When 4H-SiC(000-1), with one H on each top C atom, after adsorbing 1.0 HF per nm² (0.98 nm² cell) is calculated with HSE06//r2SCAN+rVV10 (remark: a rebuilt layer, which a real surface needn't reach; on the hexagonally stacked one of this polytype's two terraces; r2SCAN+rVV10 missed its lab check on level shifts), the vacuum-level shift ΔE_vac from the unmodified surface, with the slab-interior potential as reference is 0.54 eV.